Computed values

PBEsol run on Ba₃GeSe₄ (space group #123), constrained to the Ba₃GeS₄ lattice finished: effective mass of electrons = 0.20 m_0
PBEsol run on Ac₂HfN₂S₂ (space group #139), under uniaxial strain of +3% in the [001] direction finished: cell volume per atom = 20.0 Å^3/atom
vdW-DF-cx run on C₂H₃CuClN (space group #11) finished: calculated VBM–CBM gap = 2.78 eV
SevenNet-l3i5 (machine-learned potential) run on Ti₆AgSe₈ (space group #148) finished: lowest Γ-point phonon frequency excluding acoustic modes (imaginary reported as negative) = -40.58 cm⁻¹
HSEsol run on VGeO₄ (space group #59) finished: net magnetization = 0.17 μB per atom
r2SCAN+D4 run on C₁₀Br₈ (space group #14) finished: calculated VBM–CBM gap = 2.08 eV
PBEsol run on CaCoNiGe2 (space group I-4m2), -3% biaxial strain in the (001) plane finished: lattice parameter along the a axis = 3.845 Å, c-axis length = 10.46 Å, D_calc = 6.511 g/cm³, average nearest-neighbor distance ⟨dNN⟩ = 2.457 Å, shortest center-to-vertex distance in the Ca coordination polyhedron = 3.024 Å, first-shell Ca bond distance (max.) = 3.244 Å
EV93 run on Ir₂Co₅ (space group #166), +1.5% isotropic strain within the (0001) plane finished: average DOS within approximately ±0.2 eV of the Fermi level = 1.218 states/eV per atom, degree of spin polarisation around EF = -43.57 %, highest spin moment of any atom = 1.828 μ_B
PBEsol run on LuGeNO₂ (space group #74) finished: cell volume per atom = 10.5 Å^3/atom
DD-r2SCANH run on Pb₂HfZrO₆ (space group #123) finished: calculated VBM–CBM gap = 3.83 eV
vdW-DF2 run on C6H6AlIO2 (space group P-1) (remark: doubtful: it includes the strain energy of another functional's geometry) finished: enthalpy of formation = -0.55 eV per atom
optB88-vdW run on WNi2Si3 (space group Pmc21), -1.5% biaxial strain in the (100) plane finished: calculated VBM–CBM gap = 0.00 eV